Simulation summary

| formula | space group | case | functional | Bader charge of Sn [e] | magnetic moment of Sn [μB] | relaxation volume [Å³] | shortest Sn-Ni distance [Å] | shortest Sn-Al distance [Å] |
|---|---|---|---|---|---|---|---|---|
| Ni₂Al₃ | P-3m1 | Sn replacing Al, lowest-energy inequivalent site | r2SCAN | -0.11 | 0 | 6.5 | 2.47 | 2.79 |